{"compound": "amorphous In-Zn mixed oxide with a molar In-to-Zn ratio of 2:1", "system": "O atom (bonded to 3 In and 1 Zn; 3.04 Å from the defect) at an O vacancy holding one H (charge +1; as H on metal; the missing O was bonded to 4 In and 1 Zn; nearest metals Zn at 2.1 Å, In at 2.3 Å, In at 2.3 Å, In at 2.5 Å and In at 2.7 Å)", "method": "r2SCAN meta-GGA", "remark": "not checked against measurements; a learned potential made the glass; without the cell's charged background, about 0.2 eV higher per unit of positive charge; with the core hole its sign may differ", "O 1s BE shift (initial state only) vs. mean O BE of the defect-free film [eV]": 0.33, "O 1s BE shift (initial state only, same atom, defective minus pristine) [eV]": 0.04}
{"compound": "H3PO4 cleavage of the Si-O bond of Si(CH2Cl)(CH3)2-OSiH3, a cluster model of a silylated oxide or low-k film, in water", "system": "1 M etchant, +3 explicit H2O, direct reaction, no adduct formed", "method": "LC-ωPBE-D3(BJ)/SMD//B3LYP-D4", "remark": "this method missed its lab check; the change with temperature is unreliable", "log10 of the reaction rate per bond in 1/s from the Eyring equation at 80 °C with 1 M etchant": -4.1, "log10 of the reaction rate per bond in 1/s from the Eyring equation at 160 °C with 1 M etchant": -2.9}
{"compound": "O-site F in amorphous In-Ga mixed oxide ([In]:[Ga] = 1:1)", "system": "O site originally coordinated by two Ga at 1.84 and 1.84 Å and one In at 2.18 Å", "method": "HSE06 (relaxed in HSE06)", "remark": "a learned potential made the glass; not checked against measurements; one site in one model; includes a lasting rearrangement of the glass", "Fermi level, counted upwards from the conduction band minimum, at which the ion takes two electrons and parts into a neutral O vacancy and a distant ion (charge +1) [eV]": 0.59}
{"compound": "cubic BN", "system": "complex formed by Si substituting for B and a N vacancy defect, charge 0, spin 1, about C3v symmetry, nucleus: N with 4 B at 1.54 to 1.57 Å, 2.8 Å from the atom with the most spin, mean of 6 alike", "method": "HSE06 hybrid DFT", "remark": "the sign means little, as η is near 1", "¹⁴N nuclear quadrupole coupling constant [MHz]": 0.21, "asymmetry parameter of the electric-field-gradient (EFG) tensor": 1}
{"compound": "rhombohedral AlLaO3", "system": "complex formed by Mg substituting for Al and N substituting for O, lowest formation energy configuration for each q", "method": "DD-r2SCAN", "remark": "rough, as the host's stress is far from linear; not checked against measurements", "relaxation volume in charge state +4 with the Fermi level at the valence band maximum [Å3]": 21.6, "relaxation volume for q = +4, E_F at the CBM [Å3]": 16.3, "∂E^f/∂ε_biax, (001) plane, tensile ε > 0, q = +4, E_F = VBM [meV/%]": -323, "minimum ∂E_form/∂ε over orientations, uniaxial tension along [100] with lateral relaxation, charge state +4, Fermi level at E_v [meV/%]": -185, "formation energy change per unit tensile strain under [100] uniaxial stress, highest value over orientations, q = +4, E_F at the valence band maximum [meV/%]": 107}
{"compound": "CH2OH adsorbed on the (111) face of rhodium after preadsorption of 1.9 C5H4CH3 groups per nm²", "system": "slab cell with a surface area of 1.57 nm²", "method": "r2SCAN+rVV10//rev-vdW-DF2", "remark": "the same calculation in rev-vdW-DF2 missed its lab check on clean surfaces; the slab's lower magnetic state isn't used", "energy of formation from CH4(g), H2O(g) and H2(g) [eV]": 1.03}
{"compound": "grain-boundary diffusion of H along the (11-21)[1-100] symmetric tilt boundary of hcp Ti", "method": "RPBE", "remark": "the same calculation in r2SCAN missed its lab check", "hydrogen interstitial migration energy in the [1-100] direction [eV]": 0.31, "hydrogen interstitial migration energy in the [11-2-6] direction [eV]": 0.31}
{"compound": "HfZrO4", "space_group": "Pc", "system": "La on Hf's site next to interstitial H, polar orthorhombic phase, Hf and Zr in alternate (001) planes, charge +1, spin 1/2, about C1 symmetry", "method": "PBEsol on HSE06 geometries", "remark": "a lower, rearranged state exists", "total hydrogen spin population [electrons]": 0.00, "total hafnium spin population [electrons]": -0.01, "total lanthanum spin population [electrons]": 0.04, "total oxygen spin population [electrons]": 0.98, "total zirconium spin population [electrons]": 0.00}